First-principles data

Compound & Space group & System & Theory & Remark & Result \\
\hline
beta-silicon nitride & - & Si-Mg pair (Si(N)–Mg(Si)), on the N site with 3 Si neighbours at a mean 1.73 Å, net spin 1 μB at charge 0 and 0 μB at charge -1, in a metastable form at charge 0 & DD-r2SCAN & it has rearranged away from the named sites & acceptor ionization energy (1-/0) 4.10 eV; (1-/0) acceptor level below the conduction band 2.85 eV \\
galena (lead sulfide) & Fm-3m, no. 225 & interstitial B atom (B(i)), in the growth that favours it most, with chemical potentials relative to the elements of -0.15 eV for B & r2SCAN+rVV10 with HSE06 band edges + a hydrogenic model with r2SCAN's band mass & a lower state may be missing; not checked against measurements & formation energy at the VBM for charge state 0 3.04 eV \\
gaseous MoO(Me-amd) & - & name: (N,N'-dimethylacetamidinato)oxomolybdenum & G0W0@ωB97X-D3(BJ)//ωB97X-D3(BJ) & not checked against measurements & ionization energy of occupied level 1, counted from the highest, degenerate levels grouped 6.7 eV; ionization energy of occupied level 2, counted from the highest, degenerate levels grouped 7.4 eV; ionization energy of occupied level 3, counted from the highest, degenerate levels grouped 8.3 eV; ionization energy of occupied level 4, counted from the highest, degenerate levels grouped 8.7 eV; ionization energy of occupied level 5, counted from the highest, degenerate levels grouped 9.0 eV; ionization energy of occupied level 6, counted from the highest, degenerate levels grouped 10.5 eV \\
OH-terminated amorphous Ta2O5 (4.7 OH nm⁻²) & - & surface O atom (bonded to H and Ta, and to Al of the adsorbate; 2.3 Å below the adsorbate-free surface's top heavy atom) beside the adsorbed product of the step O-H* + O-AlEt2* → (O)2AlEt* + C2H6 (earlier: AlEt3 monomer binds at O-H and loses Et as C2H6), coverage 0.79 per nm² & r2SCAN+rVV10 & one small patch, and a learned potential made the glass; the surface is metastable, as it has a lower form; the product may have lower forms & d(O–H) 0.96 Å; d(O–Ta) 2.20 Å; O–Al bond length to the adsorbate 1.82 Å \\
baddeleyite-type hafnium oxide & - & Ti-Ba pair (Ti(Hf)–Ba(Hf)), in its lowest form at each charge & DFT-r2SCAN & not checked against measurements & relaxation volume (charge state -2, electron reservoir at the VBM) 19.3 Å^3; charge-state -2 relaxation volume, Fermi level pinned to the conduction band edge 17.6 Å^3; dΔE_f/dε for (001) in-plane biaxial strain (positive in tension), q = -2, εF = 0 at the VBM -275 meV/%; rate of change of formation energy with axial tensile strain, stress applied along [100] only, charge -2, electron chemical potential at the valence band maximum -180 meV/% \\
reaction MoH2(EtCp)2* → MoH2(EtCp)* + (EtCp)* on Mo(110) precovered with 9.1 H per nm² & - & 1.75 nm² cell & harmonic transition-state theory on RPBE//rev-vdW-DF2 & an adsorbate's ring lies on the surface, and has nearly left its metal; only an estimate, as no saddle converged; may be too fast, as any rise to the separated fragments isn't counted & log10 of the forward rate constant in s⁻¹ at 200 °C 7.6; log10 of the forward rate constant in s⁻¹ at 300 °C 8.5; log10 of the forward rate constant in s⁻¹ at 400 °C 9.2 \\
amorphous In-Ga-Zn oxide (In:Ga:Zn = 3:2:1) & - & O atom (of a hydroxyl; neighbours Ga at 1.96 Å (which has 4 O), Zn at 2.07 Å (4 O), Ga at 2.09 Å (4 O); H at 0.980 Å; 0.98 Å from the defect) at interstitial H (charge -1; as a hydroxyl; nearest metals Ga at 2.3 Å, Ga at 2.6 Å, Zn at 2.6 Å, Ga at 2.7 Å and In at 2.9 Å) & r2SCAN ΔSCF & a learned potential made the glass; it may ionize in a larger cell; metals trap two of the electrons, and in HSE06 such forms are almost never as stable as charge +1; without the cell's charged background, about 0.2 eV higher per unit of positive charge & O 1s binding energy relative to the average for oxygen in the defect-free film 2.40 eV \\
interstitial O near the interface of amorphous Al2O3 on amorphous InGa3Zn2O8 & - & 0.8 Å into the amorphous InGa3Zn2O8 from interface 1, bonded to 1 O + 1 Zn at charge +1, bonded to 1 Al + 1 Ga + 1 Zn at charge -2 & TASK & one site in one model; a metastable level in HSE06; the glass itself may hold the carrier; includes a wider rearrangement of the stack; the defect moves or rebonds away from this site; not converged with the cell's size; its depth differs with its charge; the same calculation in HSE06 missed its lab check & (-1/-2) charge transition level above the VBM of amorphous InGa3Zn2O8 0.42 eV \\